First-principles data

r2SCAN meta-GGA run on CaPd6Ga4 (P-6m2, no. 187) finished: L* = 78, a* = 3, CIELAB b* = 2, CIELAB chroma C* = 3